Within PET-OMAD-S (machine-learned potential), TiSiC2 (space group P63mc) is found to have a frequency of the lowest Γ-point optical mode (negative values denote imaginary frequencies) of 100.0 cm^-1.

Within PBE, CsRbI2 (space group R-3m) is found to have a frequency of the lowest Γ-point optical mode (negative values denote imaginary frequencies) of 43.90 cm^-1.

HfSnS2Se2 (space group Pm) was studied in PET-OMAD-S+D3(BJ) (machine-learned potential), where its frequency of the lowest Γ-point optical mode (negative values denote imaginary frequencies) equals 53.08 cm^-1.

Within PBEsol, Ni2GeSi (space group P21/m) is found to have a frequency of the lowest Γ-point optical mode (negative values denote imaginary frequencies) of 127.1 cm^-1.

ScNbSi2 (space group Pmn21) was studied in PBEsol, where its frequency of the lowest Γ-point optical mode (negative values denote imaginary frequencies) equals 154.7 cm^-1.

Ga2Al3As5 (space group Cm) was studied in PET-OMat-S (machine-learned potential), where its frequency of the lowest Γ-point optical mode (negative values denote imaginary frequencies) equals 44.42 cm^-1.

Within PET-MAD-S 1.6 (machine-learned potential), In2Ga3P5 (space group Cm) is found to have a frequency of the lowest Γ-point optical mode (negative values denote imaginary frequencies) of 65.20 cm^-1.

Fe2CoNiB2 (space group Fmm2) was studied in PET-OMat-S (machine-learned potential), where its frequency of the lowest Γ-point optical mode (negative values denote imaginary frequencies) equals 117.0 cm^-1.

Within PBEsol, FeCo2Pt3 (space group P4/mmm) is found to have a frequency of the lowest Γ-point optical mode (negative values denote imaginary frequencies) of 68.95 cm^-1.

TaRuN (space group P4/nmm) was studied in PBE, where its frequency of the lowest Γ-point optical mode (negative values denote imaginary frequencies) equals 55.83 cm^-1.

Within PBE, AuAlC2N4 (space group C2/m) is found to have a frequency of the lowest Γ-point optical mode (negative values denote imaginary frequencies) of 105.1 cm^-1, an ε∞ (isotropic average) of 4.850 and a directionally averaged long-wavelength refractive index of 2.202.

Within SevenNet-l3i5 (machine-learned potential), PdNiSi2 (space group P21/m) is found to have a frequency of the lowest Γ-point optical mode (negative values denote imaginary frequencies) of 93.53 cm^-1.